{"formula": "RbF3", "sg": "R-3m", "xc": "r²SCAN", "optical dielectric constant": 2.59}
{"formula": "LaAgPb₂", "sg": "P4/nmm", "xc": "r²SCAN", "formation energy [eV/atom]": -0.44}